First-principles data

Q: What does rev-vdW-DF2//r2SCAN+rVV10 give for RuO₄ on OH/H-terminated Ge(100)-(2×1), one of each per dimer, with the OH groups all on one side of the dimer row (coverage 0.78 per nm², reacted: RuO4H (with H from the surface, on Ge)) (remark: not checked against measurements; other products may be lower)?
A: The reactive chemisorption energy, gas-phase reference (negative = exothermic) is -2.99 eV.

Q: What does PBEsol ΔSCF on r2SCAN+rVV10 geometries give for a Si atom (in Cl5H5HfN3Si2; bonded to 3 Cl and Si) of the adsorbed product of the step Hf-N-H* + Si2Cl6 → Hf-N-Si(SiCl3)Cl2* + HCl (earlier: HfCl4 binds at N-H and loses Cl as HCl, then NH3 replaces the grafted group's Cl with NH2, releasing HCl (three times); SiCl3 = trichlorosilyl) on β-Si3N4(0001) with 6.0 NH2 and 6.0 NH per nm² (coverage 0.67 per nm²) (remark: not checked against measurements; the product may have lower forms)?
A: The Si 2p3/2 binding energy shift relative to Si bonded to 3 Cl and Si in gas-phase Si₂Cl₆ is -3.24 eV.

Task: estimate the HSE06 ΔSCF result for an O atom (bonded to 3 Al at 1.76 to 1.86 Å; 3.8 Å from the defect's centre; 4.6 Å into the amorphous Al2O3 from the interface) at an O vacancy with added 2 F (charge 0; 2.3 Å into the amorphous Al2O3 from the interface) in a stack of amorphous InGaZnO₄ with an amorphous Al₂O₃ overlayer (remark: atoms' shifts narrowly missed their lab check; one small model of the interface).
Answer: ΔBE (O 1s, same atom, with defect minus without) -0.32 eV

Task: estimate the r2SCAN with semicore states result for an O atom (bonded to 1 In and 2 Zn at 1.92 to 2.07 Å) in amorphous In-Ga-Zn oxide (In:Ga:Zn = 1:1:4) (defect-free, quenched sample 6) (remark: such values missed their lab check; a learned potential made the glass; the sign means little, as η is near 1).
Answer: ¹⁷O C_Q -2.82 MHz

Task: estimate the RPBE on rescaled r2SCAN geometries result for a Clᵢ center in pentatitanium trisilicide (Ti₅Si₃) (P6₃/mcm) (most stable site, Cl next to 6 Ti, Cl taken from Cl2 gas) (remark: not checked against measurements).
Answer: energy of solution ΔE_sol (ZPE not included) -1.04 eV and ZPE-corrected solution energy (ZPE from r2SCAN) -1.00 eV

Q: What does RPBE on r2SCAN geometries give for Ir migration by the interstitial mechanism in Ta4N3 (I4/mmm) (vacancy-ordered rock-salt structure) (remark: not checked against measurements)?
A: The barrier to migration parallel to the (001) plane is 3.07 eV, the Em (3D), upper bound is 4.52 eV and the transition-state solution energy of Ir, highest saddle, vs. elemental bulk Ir is 8.07 eV.

Task: estimate the DFT-PBEsol result for diffusion of the pair of substitutional S and a vacancy on Al sites along the coincidence interface of Al-terminated θ-CuAl2(001) with TiN(001) (matched at 1:4 surface cells, rotated by 0°, TiN strained by 0.3% and 0.3%) (remark: the same calculation in r2SCAN missed its lab check; an idealized interface).
Answer: migration barrier Em, [010] direction 1.08 eV, migration barrier Em, [1̄00] direction 1.08 eV, minimum migration barrier over directions, relative to the bulk value 0.22 eV and migration barrier in the easiest direction minus the bulk's, plus the segregation energy -0.31 eV

Q: What does r2SCAN+rVV10//rev-vdW-DF2 give for HCl on δ-Ni₂Si(100) in the b < a < c setting, Ni-terminated, precovered with Si (15.3 nm⁻²) (1.05 nm² cell) (remark: the same calculation in rev-vdW-DF2 missed its lab check on clean surfaces; an adsorbed state may be short-lived; it binds differently on the clean surface)?
A: The ΔΔE_ads vs. clean surface (positive = weaker binding) is 0.24 eV.